Simulation summary

tetragonal Pt3ZrMg2 [P4/mmm], Hf_{Zr}, 1 of 4 replaced / HSEsol / DOS near EF (about ±0.4 eV) 0.389 states/eV per atom
NbSnPtS6 [P3m1] / r2SCAN / DOS near EF (about ±0.4 eV) 0.218 states/eV per atom
tetragonal Ni3PtSr2Ge4 [P-4m2], Sr_{i}^0, periodic cell with 30 atoms / HSE12 / DOS near EF (about ±0.4 eV) 0.290 states/eV per atom
PdNi7GeSi7 [Pm], neutral Si vacancy (site 4 of 7), 32-atom cell / vdW-DF2 / DOS near EF (about ±0.4 eV) 0.316 states/eV per atom
tetragonal PbLaO [P4/nmm] / r2SCAN (remark: doubtful) / DOS near EF (about ±0.4 eV) 0.243 states/eV per atom
trigonal TiHfSe3Te [P3m1] / HSE06+D3(BJ) (remark: doubtful) / DOS near EF (about ±0.4 eV) 0.233 states/eV per atom
Ta4FePt [P4/mcc], neutral Pt-on-Ta antisite, 24-atom cell / rev-vdW-DF2 / DOS near EF (about ±0.4 eV) 0.889 states/eV per atom
orthorhombic CuAu14Ge [Amm2], V_{Au}^0 (site 4 of 7), periodic cell with 32 atoms / r2SCAN / DOS near EF (about ±0.4 eV) 0.314 states/eV per atom
monoclinic Ga2Au5Ge2 [C2/m] / r2SCAN / DOS near EF (about ±0.4 eV) 0.341 states/eV per atom
CaNbBi2O8 [Cmmm] / vdW-DF-cx / DOS near EF (about ±0.4 eV) 0.163 states/eV per atom
trigonal NbTa2B6 [P-31m] / PBEsol / DOS near EF (about ±0.4 eV) 0.315 states/eV per atom
rhombohedral Cu6Co [R-3m] / rMS-RPBEl / DOS near EF (about ±0.4 eV) 0.401 states/eV per atom / spin polarization ratio near the Fermi energy -25.62 % / highest spin moment of any atom 1.790 Bohr magnetons
monoclinic CrTa2S6 [C2/m], V_{S}^0 (next to 1 Cr and 2 Ta), periodic cell with 36 atoms / rVV10 / DOS near EF (about ±0.4 eV) 0.283 states/eV per atom / spin polarization ratio near the Fermi energy -33.99 % / net spin magnetization integrated over the cell 8.046 Bohr magnetons / highest spin moment of any atom 2.487 Bohr magnetons
triclinic Al3Cu3Pt4 [P1], V_{Pt}^0 (next to 3 Al, 5 Cu and 3 Pt), periodic cell with 30 atoms / HSE06 / DOS near EF (about ±0.4 eV) 0.298 states/eV per atom
tetragonal TiZr3Hf3N7 [I4mm], C_{N} (site 5 of 7), C doping level: 7.14% / PBEsol / DOS near EF (about ±0.4 eV) 0.327 states/eV per atom
hexagonal SnCuBa [P-6m2], Ag_{Cu}, 1 of 8 replaced / r2SCAN / DOS near EF (about ±0.4 eV) 0.672 states/eV per atom
monoclinic IrRu [Cm], V_{Ir}^0 (site 4 of 5), periodic cell with 30 atoms / r2SCAN / DOS near EF (about ±0.4 eV) 0.934 states/eV per atom
tetragonal Al3AgLa12 [P4/mmm], Ga_{Al} (site 2 of 2), 1 of 6 replaced / HISS / DOS near EF (about ±0.4 eV) 0.976 states/eV per atom
hexagonal Laves phase Os2Y, Ca_{Y}, Ca doping level: 8.33% / PBEsol / DOS near EF (about ±0.4 eV) 0.935 states/eV per atom
TaZr3Se8, P_{Se} (site 4 of 4) in a sheet, P doping level: 6.25% / r2SCAN / DOS near EF (about ±0.4 eV) 0.263 states/eV per atom
tetragonal Al3Zn4AuSr2 [P-4m2], V_{Al}^0 (4-fold site), periodic cell with 40 atoms / r2SCAN+SOC / DOS near EF (about ±0.4 eV) 0.421 states/eV per atom
Fe5Co3 [R-3m], Mn substituting for Fe (next to 8 Fe), 1 in 20 / PBEsol / DOS near EF (about ±0.4 eV) 0.757 states/eV per atom / spin polarization ratio near the Fermi energy -22.83 % / net spin magnetization integrated over the cell 71.78 Bohr magnetons / highest spin moment of any atom 2.743 Bohr magnetons
TaW5Mo6 [Immm], neutral W-on-Mo antisite (next to 2 Ta and 6 W), 24-atom cell / HSE12 / DOS near EF (about ±0.4 eV) 0.330 states/eV per atom
monoclinic BiRh9P5 [P2], dopants far apart / r2SCAN / DOS near EF (about ±0.4 eV) 0.398 states/eV per atom
orthorhombic CoCrHf [Amm2], Mn_{Co} (next to 2 Co, 4 Cr and 6 Hf), 1 of 12 replaced / r2SCAN+rVV10 / DOS near EF (about ±0.4 eV) 1.004 states/eV per atom
monoclinic Zn8Pd4Y [C2/m], Cd_{Zn} (12-fold site), 1 of 16 replaced / PBEsol / DOS near EF (about ±0.4 eV) 0.438 states/eV per atom
Li2Ta3N5 [C2/m], Nb substituting for Ta (site 2 of 3), 16.7% Nb / MS-B86bl / DOS near EF (about ±0.4 eV) 0.153 states/eV per atom
SnC4Si7 [Cm] / PBEsol / DOS near EF (about ±0.4 eV) 0.242 states/eV per atom
trigonal Ni2CoV3Si3 [P3m1], As_{Si} (site 2 of 3), 1 of 12 replaced / PBEsol / DOS near EF (about ±0.4 eV) 0.862 states/eV per atom / spin polarization ratio near the Fermi energy -0.07 % / net spin magnetization integrated over the cell 2.494 Bohr magnetons / highest spin moment of any atom 0.525 Bohr magnetons
Y2Sc2CdIn11 [Cm], far pair / r2SCAN / DOS near EF (about ±0.4 eV) 0.399 states/eV per atom
orthorhombic Al4GaSe7 [Pmn21], Al_{Se}^0 (site 1 of 4), periodic cell with 24 atoms / HSE06 / DOS near EF (about ±0.4 eV) 0.101 states/eV per atom
monoclinic Sc5AsTe5 [C2/m], V_{Sc}^0 (site 3 of 3), periodic cell with 33 atoms / HSE06 / DOS near EF (about ±0.4 eV) 0.258 states/eV per atom